Simulation summary

Crystal & System & Method & Remark & Bader charge of Co (ground state) [e] & Bader charge of Co (with the core hole, counting its charge) [e] & Local spin moment of Co (ground state) [μB] & Local spin moment of Co (with the core hole) [μB] & Range of the initial-state Co 2p3/2 shifts over the like atoms (highest less lowest) [eV] \\
\hline
bare Co(0001) & surface Co atom (bonded to 9 Co, and to B and Cl of the adsorbate; 0.1 Å above the adsorbate-free surface's top heavy atom; one of 3 alike) beside the adsorbed product of the step BCl3 → BCl2* + Cl*, coverage 1.19 per nm² & r2SCAN on r2SCAN+rVV10 geometries & the product may have lower forms & 0.07 & -0.03 & 1.66 & 0.39 & 0.19 \\